First-principles data

When the ligand transfer Cl* + CF3COOH → CF3COO* + HCl, which hands CF3COO to a top Hf atom (originally bonded to 4 O and 3 Cl) on chlorinated monoclinic HfO2(-111), with 9.2 Cl per nm² (1.31 nm² cell) is calculated with transition-state theory on ωB97M-V//r2SCAN+rVV10 (remark: r2SCAN+rVV10 missed its lab check on barriers; a lower path may exist; includes the strain of a crowded layer), the log10 of the gas-surface reaction rate per open site in s⁻¹ at 1 Torr and 150 °C, gas phase as the initial state is -12.3, the log10 of the gas-surface reaction rate per open site in s⁻¹ at 1 Torr and 250 °C, gas phase as the initial state is -9.9, the log10 of the gas-surface reaction rate per open site in s⁻¹ at 1 Torr and 350 °C, gas phase as the initial state is -8.3, the log10 of the rate constant (s⁻¹) from the adsorbed state at 150 °C is -6.3, the log10 of the rate constant (s⁻¹) from the adsorbed state at 250 °C is -2.9 and the log10 of the rate constant (s⁻¹) from the adsorbed state at 350 °C is -0.6. When the reaction O-GeCl3* + NH3 → O-GeCl2(NH2)* + HCl (co-reactant's ligand exchange; following O-H* + GeCl4 → O-GeCl3* + HCl; the grafted Ge is bonded to one O of the surface) on α-cristobalite SiO<sub>2</sub>(101) with a single-silanol surface concentration of 4.9 × 10¹⁴ cm⁻² (cell area 1.63 nm²) is calculated with rev-vdW-DF2//r2SCAN+rVV10 (remark: r2SCAN+rVV10 missed its lab check on barriers), the ΔE‡ relative to the adsorbed reactants is 0.72 eV, the TS energy relative to isolated reactants is -0.10 eV, the reverse activation barrier E<sub>a</sub>,r with respect to the adsorbed products is 0.17 eV and the largest energy rise from any state to any later state along the reaction coordinate, including product desorption is 1.01 eV.